compound & functional & remark & barrier height for holes going from the film to the substrate [eV] & barrier height for electrons going from the substrate to the film [eV] \\
\hline
cubic BAs(111)B/trigonal La₂O₃(0001) heterostructure & r2SCAN+rVV10 with HSE06 band edges & - & 2.98 & -0.543 \\
rhombohedral Sr₃P₂O₈(0001)/cubic SrTiO₃(100) heterostructure & r2SCAN+rVV10 with HSE06 band edges & - & -0.427 & 3.77 \\
zircon-type HfSiO₄(101)/sulvanite-type Cu₃VSe₄(110) heterostructure & r2SCAN+rVV10 with HSE06 band edges & - & -2.64 & 2.95 \\
I41/amd ZrSiO4(100) on I-42d CuInSe2(101) & r2SCAN+rVV10 with HSE06 band edges & - & -3.53 & 2.22 \\
wurtzite-derived Zn₂PN₃(100)/columbite MgNb₂O₆(100) heterostructure & r2SCAN+rVV10 with HSE06 band edges & - & 2.31 & 1.34 \\
pyrochlore Lu₂Sn₂O₇(110)/rhombohedral GeTe(11-20) heterostructure, coincidence cell 2 & r2SCAN+rVV10 with HSE06 band edges & - & -3.12 & 0.622 \\
rock-salt MgO(100)/tetragonal AlInAs₂(001) [zincblende (100)] heterostructure & r2SCAN+rVV10 with HSE06 band edges & - & -2.67 & 2.63 \\
cubic MgAl₂O₄(100)/orthorhombic SrBi₂Ta₂O₉(100) heterostructure & r2SCAN+rVV10 with HSE06 band edges & - & -0.142 & 3.39 \\
F-43m BN(111)B on C2/c ZnSiO3(100) & r2SCAN+rVV10 with HSE06 band edges & - & 3.92 & 4.17 \\
cubic Cs₂SnCl₆(111)/rhombohedral Sb₂Te₂Se(0001) heterostructure & r2SCAN+rVV10 with HSE06 band edges & - & -3.15 & 0.558 \\
P63/mmc K3P(10-10) on Pmc21 AlInN2(010) [wurtzite (10-10)] & r2SCAN+rVV10 with HSE06 band edges & - & 0.995 & -0.647 \\
hexagonal InGaO₃(11-20)/tetragonal Rb₂HgO₂(001) heterostructure & r2SCAN+rVV10 with HSE06 band edges & - & -0.143 & -0.239 \\
cubic BeSe(110)/cubic PbSe(110) heterostructure & r2SCAN+rVV10 with HSE06 band edges & - & -0.184 & 2.84 \\
cubic CdSe(110)/tetragonal CdSnP₂(101) heterostructure & r2SCAN+rVV10 with HSE06 band edges & - & -0.257 & -0.0661 \\
orthorhombic KAuO₂(010)/cubic GaAs(110) heterostructure & r2SCAN+rVV10 with HSE06 band edges & - & 0.337 & 1.93 \\
R-3m RbYS2(10-14) on F-43m CdS(110) & r2SCAN+rVV10 with HSE06 band edges & - & -0.247 & 0.864 \\
rhombohedral SrZrN₂(10-14)/half-Heusler LiAlSi(110) heterostructure & r2SCAN+rVV10 with HSE06 band edges & - & -0.767 & -0.0829 \\
hexagonal WS₂(0001)/orthorhombic GeS(100) heterostructure & r2SCAN+rVV10 with HSE06 band edges & - & -0.296 & -0.481 \\
cubic RbCaF₃(100)/tetragonal NiF₂(110) heterostructure, coincidence cell 2 & r2SCAN+rVV10 with HSE06 band edges & - & -1.38 & 1.34 \\
trigonal Nd₂O₂Se(0001)/hexagonal WSe₂(0001) heterostructure & r2SCAN+rVV10 with HSE06 band edges & 4f levels left out & 0.00507 & 1.57 \\
chalcopyrite AgInTe₂(001)/cubic CdTe(100) heterostructure, coincidence cell 2 & r2SCAN+rVV10 with HSE06 band edges & - & 0.353 & -0.141 \\
SiC(111)B (F-43m)/hexagonal Sc₂O₂S(0001) heterostructure & r2SCAN+rVV10 with HSE06 band edges & - & 1.83 & 0.810 \\
trigonal SrZn₂As₂(10-11)/hexagonal SrP(10-10) heterostructure & r2SCAN+rVV10 with HSE06 band edges & - & -0.0171 & -0.0655 \\
rhombohedral GeSb₂Te₄(0001)/zinc-blende AlSb(111)A heterostructure, coincidence cell 2 & r2SCAN+rVV10 with HSE06 band edges & - & -0.142 & -1.47 \\
trigonal ZrS₂(0001)/rhombohedral Y₆WO₁₂(11-20) heterostructure & r2SCAN+rVV10 with HSE06 band edges & - & -0.128 & -2.87 \\
P4/nmm SnO(001) on R-3m SnSb2Te4(0001) & r2SCAN+rVV10 with HSE06 band edges & - & 0.111 & 0.135 \\
cubic AlAs(110)/trirutile Bi₂MgO₆(110) heterostructure & r2SCAN+rVV10 with HSE06 band edges & - & 1.56 & 2.48 \\
cubic CdS(110)/orthorhombic LiC(112) heterostructure & r2SCAN+rVV10 with HSE06 band edges & - & 1.25 & -1.28 \\
I41/a ZrGeO4(001) on Fm-3m SrSe(100) & r2SCAN+rVV10 with HSE06 band edges & - & -3.14 & -0.253 \\
I-42d CuInS2(110) on P21/m ZrSe3(001) & r2SCAN+rVV10 with HSE06 band edges & - & -0.0698 & 0.172 \\
cubic ZnAl₂O₄(110)/cubic BaSnO₃(110) heterostructure, coincidence cell 2 & r2SCAN+rVV10 with HSE06 band edges & - & 0.123 & 3.58 \\
tetragonal Ba₂ZrO₄(001)/hexagonal MoTe₂(0001) heterostructure & r2SCAN+rVV10 with HSE06 band edges & - & -0.439 & 2.96 \\